Computed values

PBEsol run on SrCaCu2F8 in I422, on the lattice of SrCaAg2F8 finished: magnetic moment = 0.17 μB per atom
PBEsol run on tetragonal Ba5CuZn4 in P4/mmm, #123 finished: calculated band gap = 0.00 eV
r2SCAN run on Ti6Co5Ir in Immm, +1% uniaxial strain along [010] finished: density of states within about 0.4 eV of the Fermi level = 0.640 states/eV per atom, spin polarisation near the Fermi level = 65.03 %, largest spin moment on one atom = 1.473 μB, energy relative to the unstrained cell = 0.886 meV/atom, uniaxial stress, positive in tension = 2.067 GPa
PBEsol run on tetragonal Fe7Ga in I4/mmm, #139 finished: elastic Debye temperature = 463.2 K